According to r2SCAN+D3(BJ)-ATM, Cd2La4SrBaO10 (I422, No. 97) (remark: doubtful) has a harmonic average of the effective mass of holes over crystal directions of 1.251 m_e.

At the mTASK level, Zn3CdSe3Te (R3m, No. 160) shows a harmonic average of the effective mass of holes over crystal directions of 0.354 m_e.

At the r2SCAN+D3(BJ) level, BiCaAsO6 (P312, No. 149) shows a harmonic average of the effective mass of holes over crystal directions of 3.822 m_e.

According to DFT (r2SCAN), HgMg3S4 (P-43m, No. 215) has a harmonic average of the effective mass of holes over crystal directions of 0.584 m_e, a polycrystalline shear modulus in the Voigt-Reuss-Hill approximation of 19.54 GPa, a polycrystalline Young's modulus (Hill) of 52.91 GPa, an elastic tensor component C11 of 74.55 GPa and an elastic tensor component C12 of 52.99 GPa.

According to rev-vdW-DF2, InAl4As2Sb3 (Cm) has a harmonic average of the effective mass of holes over crystal directions of 0.156 m_e.

According to PBEsol+SOC, InLuOSe2 (P4/nmm, No. 129) has a harmonic average of the effective mass of holes over crystal directions of 0.287 m_e.

According to MS1, HgSnSeTe (P63mc, No. 186) has a harmonic average of the effective mass of holes over crystal directions of 0.328 m_e.

According to DFT (LDA), Cd2MgSeSTe (Cm, No. 8) has a harmonic average of the effective mass of holes over crystal directions of 0.256 m_e.

According to DFT (PBEsol), GaInSTe2 (Cc, No. 9) has a harmonic average of the effective mass of holes over crystal directions of 0.303 m_e, a polycrystalline shear modulus in the Voigt-Reuss-Hill approximation of 14.11 GPa, a polycrystalline Young's modulus (Hill) of 34.89 GPa, a max. Γ phonon freq. (computed cell) of 358.0 1/cm, a ΔE_mix vs. Cc Ga2STe2 and Cc In2STe2 of 2.187 meV atom⁻¹ and a Poisson's ratio from the Hill-averaged bulk and shear moduli of 0.236.

According to rMS-RPBEl, HgNa2Te (Fm-3m, No. 225) has a harmonic average of the effective mass of holes over crystal directions of 0.315 m_e.

According to DFT (PBEsol), ZnCu2SiSe2Te2 (C2, No. 5) has a harmonic average of the effective mass of holes over crystal directions of 0.319 m_e.

According to vdW-DF3-opt2, ZnCd2Mg2Se5 (Imm2, No. 44) has a harmonic average of the effective mass of holes over crystal directions of 0.666 m_e.